{"formula": "KBi2", "sg": "Fd-3m", "xc": "r2SCAN+rVV10", "Bi 6s partial density of states at the Fermi level per eV per Bi atom": 0.030, "Bi 6p partial density of states at the Fermi level per eV per Bi atom": 0.51}
{"formula": "Zr2Fe5SiB2", "sg": "Pm", "xc": "r²SCAN", "Zr 4d partial density of states at the Fermi level per eV per Zr atom": 0.19, "Fe 3d partial density of states at the Fermi level per eV per Fe atom": 0.59, "Si 3p partial density of states at the Fermi level per eV per Si atom": 0.052, "B 2p partial density of states at the Fermi level per eV per B atom": 0.075}